First-principles data

According to WC+SOC, the Au (001) surface in I4/mmm (thickness t = 10.1 Å) (remark: doubtful) has a N(E) within ~0.2 eV of EF of 0.278 states/eV per atom.
According to DFT (LDA), the intermetallic AgCu₂ (101̄0) surface in P3̄m1 (thickness t = 9.3 Å) (remark: doubtful: the k-mesh, or the interpolation on it, may be too coarse) has a N(E) within ~0.2 eV of EF of 0.329 states/eV per atom.
According to DFT-r2SCAN, the rutile WO₂ (110) surface (thickness t = 14.0 Å) has a N(E) within ~0.2 eV of EF of 0.336 states/eV per atom.
At the DFT-PBE level, the (112̄0) surface plane of HfMoN₂ (hafnium molybdenum nitride) in P6̄m2 (thickness t = 5.9 Å) shows a N(E) within ~0.2 eV of EF of 0.664 states/eV per atom.
According to DFT-PBEsol, the (10-10) surface of hcp Re in P63/mmc (11.9 Å film) has a N(E) within ~0.2 eV of EF of 0.845 states/eV per atom.
According to DFT-PBEsol, TiMoN in Imma has a N(E) within ~0.2 eV of EF of 0.605 states/eV per atom.
At the DFT-PBE level, the intermetallic NiAl₂ (112̄0) surface in P3̄m1 (thickness t = 5.6 Å) shows a N(E) within ~0.2 eV of EF of 0.612 states/eV per atom.
At the rVV10 level, a slab cut parallel to the (001) plane of PdAs₂ (palladium arsenide) (roughly 9 Å in thickness, outermost As sites occupied by Bi) shows a N(E) within ~0.2 eV of EF of 0.508 states/eV per atom.